Simulation summary

According to hybrid DFT (HSE06), an unbroken, regular Hf-O bond in the vicinity of the a-HfO2-on-a-SiO2 interface (model no. 2) (0.9 Å into the amorphous HfO2 from interface 1, total charge 0, reaction: among the atoms of Hf-O + H2, a step that breaks Hf-O and H-H and forms Hf-O, Hf-H, Hf-O and O-H) (remark: one path at one site in one model; may include a change elsewhere in the stack; the end differs between HSE06 and r2SCAN; not checked against measurements) has a final-state energy relative to the isolated neutral site and gas-phase H2 of 1.30 eV. According to hybrid DFT (HSE06), an O vacancy near the interface of HfO2 on Si(001) (1.1 Å into the amorphous HfO2 from interface 1, the upper (001) face of Si against HfO2, total charge 0, reaction: the O vacancy + H2 → 2 H on its cations) (remark: one path at one site in one model; the bonds that change differ from those named; an end point may not be fully relaxed; the path dips below its end; not checked against measurements) has a final-state energy relative to the isolated neutral site and gas-phase H2 of 0.01 eV. At the RPBE level, an O-vacancy defect close to the Al2O3 (amorphous)/SnO(001) heterointerface (2.7 Å into the amorphous Al2O3 from interface 1, total charge 0, reaction: the O vacancy + H2 → 2 H on its cations) (remark: one path at one site in one model; the products have a lower arrangement; not checked against measurements) shows a final-state energy relative to the isolated neutral site and gas-phase H2 of -0.51 eV. According to RPBE, V_O defect in the interface region of a-Hf0.5Zr0.5O2 on a-SiO2 (5.4 Å into the amorphous SiO2 from interface 1, total charge 0, reaction: Si-Si + H2 → Si-H + H-Si) (remark: one path at one site in one model; the products have a lower arrangement; not checked against measurements) has a final-state energy relative to the isolated neutral site and gas-phase H2 of 1.63 eV.